Task: estimate the DFT-PBEsol result for the Rh-Pt compound Rh5Pt3 in P4/mmm.
Answer: lowest ω_opt(Γ) (< 0 if imaginary) 61.93 cm^-1

Task: estimate the SevenNet-0 (machine-learned potential) result for the Sr-Mg-La-In compound SrMgLaIn in P4mm.
Answer: lowest ω_opt(Γ) (< 0 if imaginary) 63.61 cm^-1

Q: What does DFT-PBEsol give for Al5PAsSb3 in Imm2?
A: The lowest ω_opt(Γ) (< 0 if imaginary) is 52.04 cm^-1.

Task: estimate the DFT-PBEsol result for magnesium boron nitride in P6_3/m.
Answer: lowest ω_opt(Γ) (< 0 if imaginary) 233.3 cm^-1, average high-frequency dielectric constant 5.307, directionally averaged long-wavelength refractive index 2.304 and extraordinary minus ordinary refractive index -0.284

Task: estimate the DFT-PBEsol result for the barium zirconium tungsten nitride BaZrWN4 in P2_1/m.
Answer: lowest ω_opt(Γ) (< 0 if imaginary) -101.1 cm^-1

Q: What does DFT-PBEsol give for InCrO2 in R-3m?
A: The lowest ω_opt(Γ) (< 0 if imaginary) is 58.84 cm^-1.

Q: What does DFT-r2SCAN give for the tantalum niobium vanadium nitride TaNb2VN4 in P3m1?
A: The lowest ω_opt(Γ) (< 0 if imaginary) is 119.8 cm^-1.

Q: What does PET-OMat-S (machine-learned potential) give for the Ba-Au compound Ba4Au3 in R-3m?
A: The lowest ω_opt(Γ) (< 0 if imaginary) is 37.52 cm^-1.

Q: What does MACE-MPA-0 (machine-learned potential) give for the silver gold vanadium sulfide Ag2AuVS4 in I-42m?
A: The lowest ω_opt(Γ) (< 0 if imaginary) is 10.17 cm^-1.

Task: estimate the DFT-PBEsol result for the yttrium bismuth oxide YBiO4 in C2/c.
Answer: lowest ω_opt(Γ) (< 0 if imaginary) 99.22 cm^-1

Task: estimate the PET-OMAD-S (machine-learned potential) result for the Zr-Rh-Cu compound Zr5Rh4Cu in P4/mmm.
Answer: lowest ω_opt(Γ) (< 0 if imaginary) 40.99 cm^-1

Task: estimate the PET-OMat-S (machine-learned potential) result for the Ta-W-Cu compound Ta2WCu in P4/mmm.
Answer: lowest ω_opt(Γ) (< 0 if imaginary) 101.0 cm^-1

Task: estimate the DFT-PBEsol result for the Mn-Co compound MnCo8 in I4/mmm.
Answer: lowest ω_opt(Γ) (< 0 if imaginary) 161.3 cm^-1

Task: estimate the DFT-PBEsol result for IrRhAl4 in C2/m.
Answer: lowest ω_opt(Γ) (< 0 if imaginary) 109.6 cm^-1

Q: What does DFT-PBEsol give for the Co-Pt-Cu compound CoPt2Cu in R3m?
A: The lowest ω_opt(Γ) (< 0 if imaginary) is 54.56 cm^-1.

Q: What does PET-OMat-S (machine-learned potential) give for the Co-Pt-Ni compound Co5Pt4Ni4 in I4/m?
A: The lowest ω_opt(Γ) (< 0 if imaginary) is 89.90 cm^-1.